DFT results

Formula & System & Functional & Remark & Initial-state O 1s binding energy relative to the average for oxygen in the defect-free film [eV] & Initial-state O 1s core-level binding energy shift relative to the same atom in the defect-free structure [eV] \\
\hline
non-crystalline InGaZnO$_4$ formed by cooling at 270 kelvin per picosecond & O atom (bonded to 2 Ga and 2 Zn; 3.95 Å from the defect) at an O vacancy (charge 0; the missing O was bonded to 2 In, 1 Ga and 1 Zn; nearest metals Zn at 1.8 Å, In at 1.9 Å, In at 2.7 Å, Ga at 3.3 Å and Ga at 3.5 Å) & r2SCAN & not checked against measurements; a learned potential made the glass; includes a lasting rearrangement of the glass; with the core hole its sign may differ & 0.38 & -0.13 \\